First-principles data

crystal & symmetry & system & functional & remark & result \\
\hline
(11-20) In4GaAs3Sb2 surface & No. 160 & d_slab = 4.4 Å & r²SCAN & - & ⟨d_NN⟩ 2.585 angstrom; slab thickness d between the centres of the outermost atoms 3.178 angstrom; minimum distance between any two atoms 2.398 angstrom \\
Ti7Nb3 & - & film with its surfaces parallel to the (100) planes, slab thickness of about 13 Å, indexed in the ordered cell, Ti atoms nearest the surface replaced with Mn & PBEsol & - & ⟨d_NN⟩ 2.553 angstrom; thickness excluding van der Waals radii 11.50 angstrom; nearest-neighbour separation between a substitutional atom and the host film 2.242 angstrom \\
(100) LaPd5Al2 surface & No. 139 & d_slab = 8.3 Å & r²SCAN & - & ⟨d_NN⟩ 2.603 angstrom; slab thickness d between the centres of the outermost atoms 6.602 angstrom; minimum distance between any two atoms 2.470 angstrom \\
(110) Mg2Sc3Cu surface & No. 123 & d_slab = 9.2 Å & r²SCAN & - & ⟨d_NN⟩ 2.863 angstrom; slab thickness d between the centres of the outermost atoms 6.934 angstrom; minimum distance between any two atoms 2.611 angstrom \\
(010) LaSeO3F surface & No. 11 & d_slab = 11.1 Å & HSE06 & - & ⟨d_NN⟩ 1.907 angstrom; slab thickness d between the centres of the outermost atoms 9.810 angstrom; minimum distance between any two atoms 1.657 angstrom \\
(111) Rb2ReBr6 surface & No. 225 & d_slab = 12.1 Å & HSE06 & not the ground state & ⟨d_NN⟩ 2.772 angstrom; slab thickness d between the centres of the outermost atoms 9.114 angstrom; minimum distance between any two atoms 2.507 angstrom \\
UWO4F4 & - & sheet & PBEsol & - & ⟨d_NN⟩ 1.905 angstrom; thickness excluding van der Waals radii 3.542 angstrom; a 3.952 angstrom; b 6.964 angstrom; mean interatomic distance between uranium and its 2 nearest neighbouring atoms 1.746 angstrom; mean interatomic distance between tungsten and its 2 nearest neighbouring atoms 1.771 angstrom \\
Ta2Ti3C5 & Immm & (010) surface, 6.5 Å film & r²SCAN & - & ⟨d_NN⟩ 2.135 angstrom; slab thickness d between the centres of the outermost atoms 4.484 angstrom; minimum distance between any two atoms 2.058 angstrom \\
La2Pd6In & P-3m1 & (10-11) surface, 7.7 Å film & r²SCAN & - & ⟨d_NN⟩ 2.742 angstrom; slab thickness d between the centres of the outermost atoms 6.587 angstrom; minimum distance between any two atoms 2.653 angstrom \\
Ti2Al & P63/mmc & (10-10) surface, 7.8 Å film & r²SCAN & - & ⟨d_NN⟩ 2.594 angstrom; slab thickness d between the centres of the outermost atoms 6.681 angstrom; minimum distance between any two atoms 2.580 angstrom \\
(110) PdAsO4 surface & No. 109 & d_slab = 6.9 Å & r²SCAN & - & ⟨d_NN⟩ 1.829 angstrom; slab thickness d between the centres of the outermost atoms 6.378 angstrom; minimum distance between any two atoms 1.721 angstrom \\
(10-10) Nb2Ru surface & No. 164 & d_slab = 15.6 Å & r²SCAN & - & ⟨d_NN⟩ 2.670 angstrom; slab thickness d between the centres of the outermost atoms 14.21 angstrom; minimum distance between any two atoms 2.498 angstrom \\
VNi & P4/mmm & (110) surface, 5.3 Å film & r²SCAN & - & ⟨d_NN⟩ 2.445 angstrom; slab thickness d between the centres of the outermost atoms 3.422 angstrom; minimum distance between any two atoms 2.431 angstrom \\
ThAsS & P4/nmm & (100) surface, 6.0 Å film & r²SCAN & - & ⟨d_NN⟩ 2.797 angstrom; slab thickness d between the centres of the outermost atoms 3.985 angstrom; minimum distance between any two atoms 2.752 angstrom \\
(010) MgCdHg3Te5 surface & No. 44 & d_slab = 4.6 Å & r²SCAN & - & ⟨d_NN⟩ 2.759 angstrom; slab thickness d between the centres of the outermost atoms 3.216 angstrom; minimum distance between any two atoms 2.736 angstrom \\
FePt8 & - & film with its surfaces parallel to the (100) planes, film thickness ~8 Å, {110}-oriented with respect to the parent cubic axes, Pd in place of the outermost Pt & PBEsol & - & ⟨d_NN⟩ 2.665 angstrom; thickness excluding van der Waals radii 6.759 angstrom; nearest-neighbour separation between a substitutional atom and the host film 2.620 angstrom \\
VCr2Mn & I4/mmm & (100) surface, 10.0 Å film & PBEsol & - & ⟨d_NN⟩ 2.372 angstrom; slab thickness d between the centres of the outermost atoms 8.027 angstrom; minimum distance between any two atoms 2.284 angstrom \\
Mn3Co & P63/mmc & (0001) surface, 7.8 Å film & r²SCAN & - & ⟨d_NN⟩ 2.300 angstrom; slab thickness d between the centres of the outermost atoms 5.877 angstrom; minimum distance between any two atoms 2.271 angstrom \\
(101) Sr4IrAu surface & No. 123 & d_slab = 8.5 Å & r²SCAN & - & ⟨d_NN⟩ 3.074 angstrom; slab thickness d between the centres of the outermost atoms 6.807 angstrom; minimum distance between any two atoms 2.953 angstrom \\
ScPdSi & - & film with its surfaces parallel to the (11-20) planes, slab thickness of about 11 Å, indexed in the ordered cell, Pd atoms nearest the surface replaced with Ni & PBEsol & - & ⟨d_NN⟩ 2.477 angstrom; thickness excluding van der Waals radii 8.424 angstrom; nearest-neighbour separation between a substitutional atom and the host film 2.266 angstrom \\
(010) MnSbS2Cl surface & No. 62 & d_slab = 7.5 Å & r²SCAN & not the ground state & ⟨d_NN⟩ 2.408 angstrom; slab thickness d between the centres of the outermost atoms 6.187 angstrom; minimum distance between any two atoms 2.351 angstrom \\
(110) LaPtAs surface & No. 109 & d_slab = 4.5 Å & r²SCAN & - & ⟨d_NN⟩ 2.597 angstrom; slab thickness d between the centres of the outermost atoms 3.278 angstrom; minimum distance between any two atoms 2.428 angstrom \\
(110) VPd2Cu surface & No. 123 & d_slab = 3.8 Å & r²SCAN & - & ⟨d_NN⟩ 2.585 angstrom; slab thickness d between the centres of the outermost atoms 1.962 angstrom; minimum distance between any two atoms 2.535 angstrom \\
(010) Ca6PdAu5 surface & No. 65 & d_slab = 15.1 Å & r²SCAN & - & ⟨d_NN⟩ 3.019 angstrom; slab thickness d between the centres of the outermost atoms 12.75 angstrom; minimum distance between any two atoms 2.948 angstrom \\
(100) ZrTiSi surface & No. 129 & d_slab = 3.8 Å & r²SCAN & - & ⟨d_NN⟩ 2.592 angstrom; slab thickness d between the centres of the outermost atoms 1.939 angstrom; minimum distance between any two atoms 2.575 angstrom \\
Hf2TiCrN4 & I-4m2 & (100) surface, 6.6 Å film & r²SCAN & - & ⟨d_NN⟩ 2.106 angstrom; slab thickness d between the centres of the outermost atoms 4.681 angstrom; minimum distance between any two atoms 1.980 angstrom \\
(11-20) CdGaSbTe surface & No. 160 & d_slab = 8.8 Å & HSE06 & - & ⟨d_NN⟩ 2.687 angstrom; slab thickness d between the centres of the outermost atoms 7.356 angstrom; minimum distance between any two atoms 2.623 angstrom \\
FrAgF5 & C2/m & (100) surface, 4.4 Å film & r²SCAN & - & ⟨d_NN⟩ 2.132 angstrom; slab thickness d between the centres of the outermost atoms 2.607 angstrom; minimum distance between any two atoms 1.912 angstrom \\
(11-20) Ru3Co2Ni surface & No. 156 & d_slab = 5.3 Å & PBEsol & - & ⟨d_NN⟩ 2.413 angstrom; slab thickness d between the centres of the outermost atoms 3.878 angstrom; minimum distance between any two atoms 2.307 angstrom \\
(11-20) NaLuPo2 surface & No. 166 & d_slab = 4.4 Å & HSE06 & - & ⟨d_NN⟩ 3.030 angstrom; slab thickness d between the centres of the outermost atoms 2.950 angstrom; minimum distance between any two atoms 2.981 angstrom \\
(11-20) AgCu3Al2 surface & No. 156 & d_slab = 5.5 Å & r²SCAN & - & ⟨d_NN⟩ 2.451 angstrom \\
(11-20) NaGeP surface & No. 186 & d_slab = 3.6 Å & HSE06 & - & ⟨d_NN⟩ 2.456 angstrom; slab thickness d between the centres of the outermost atoms 1.882 angstrom; minimum distance between any two atoms 2.269 angstrom \\